We ran HSE06 on RbNaAs2O6 (C2/c) and found that its theoretical bandgap energy is 4.98 eV.
We ran r²SCAN on rhombohedral Ca3NiCu8 (R-3m) and found that its Im ε_inter at ħω = 3 eV is 7.8 and its Im ε_inter at ħω = 5 eV is 5.1.
When orthorhombic Ag4Zn3Ga4 (Pmmm) is calculated with r²SCAN, the 400–700 nm absorption cross section per volume of a sphere in water in the small-particle limit is 9.2 μm²/μm³ and the 700–1350 nm absorption cross section per volume of a sphere in water in the small-particle limit is 1.8 μm²/μm³.
We ran r²SCAN on orthorhombic Sc7Ag2Te2 (Imm2) and found that its occupation n_5p per Te atom is 4.6 and its DOS-weighted average of E − E_F over occupied Te 5p states is -4.46 eV.